First-principles data

KSr3(CO3)4 (R32) by DFT-r2SCAN -> ⟨q_Bader⟩(K) 0.89 e, ⟨q_Bader⟩(Sr) 1.71 e, ⟨q_Bader⟩(C) 2.39 e, ⟨q_Bader⟩(O) -1.30 e